Calculated properties

tetragonal CsSrBrCl2 (space group P4mm) | GGA-PBEsol (remark: doubtful: the cell and its end members may not have kept one structure) | excess enthalpy over a mechanical mixture of Cm CsSrCl3 and Cm CsSrBr3: -4.758 meV/atom